According to RPBE//rev-vdW-DF2, Al(CH3) + H → Al + CH4 (all species adsorbed on Al-terminated Al3Ta(110)) (remark: this method puts whole depositions too far uphill) has a reaction energy for separately adsorbed reactants and products of -0.72 eV.
According to RPBE//r²SCAN+rVV10, the etch step *IrF3 + *F → IrF4(g) (the Ir is an adatom, and takes F from the terrace) on Ir(111) with 8.8 F per nm² on its terrace (1.02 nm² cell) (remark: not checked against measurements; the open-shell product is less sure) has a ΔE_r for forming the separated products of 1.15 eV, a product desorption energy of 0.41 eV and a desorption energy of the gaseous product from its lowest adsorbed form found of 0.49 eV.
According to RPBE//r²SCAN+rVV10, the reaction O-H* + O-Si(SiCl3)Cl2* → (O)2Si(SiCl3)Cl* + HCl (later ligand exchange; following O-H* + Si2Cl6 → O-Si(SiCl3)Cl2* + HCl; the grafted Si is bonded to one O of the surface; SiCl3 = trichlorosilyl) on amorphous SiO2 with 4.1 OH per nm² (1.45 nm² cell) (remark: not checked against measurements; one patch of a glass that a learned potential made) has an energy change of reaction to the separated products at the most favorable site identified of 0.38 eV.
According to optB88-vdW//rev-vdW-DF2, the reaction Rh(Cp)* → Rh* + (Cp)* on Rh(211) (remark: this method puts whole depositions too far uphill) has a reaction energy for separately adsorbed reactants and products of 0.11 eV.